Calculated properties

monoclinic Cd3SnAt8 [Pm] was studied in HSE (remark: doubtful: it includes the strain energy of another functional's geometry), where its alloy formation enthalpy from the R-3m parent compounds CdAt2 and SnAt2 equals 6.578 meV per atom.